DFT results

LaPdAuAg (space group R3m) by r²SCAN → phonon-limited resistivity at 300 K 23.7 μΩ cm
Ga2AlN2As (space group P3m1) by GGA-PBEsol → phonon-limited resistivity at 300 K 62.4 μΩ cm